{"formula": "BaSrCu₂O₃", "sg": "P-1", "xc": "hybrid DFT (HSE06)", "ΔH_mix relative to Ba₂Cu₂O₃ (C2/m) and Sr₂Cu₂O₃ (C2/m) [meV per atom]": 9.991}